First-principles data

crystal	case	method	remark	absolute IR intensity A per cell (E-field perpendicular to the surface) [km/mol]
otherwise hydrogen-saturated 2×1 silicon (001) surface	band of the O-H stretch of OH bonded to Ge (one mode per cell) at the reacting site after the step H2O(g) → OH* + H* (at the two atoms of one dimer (bare Ge and bare Ge)), 2.4 nm² per periodic cell	rev-vdW-DF2	not checked against measurements; the product may have lower forms	15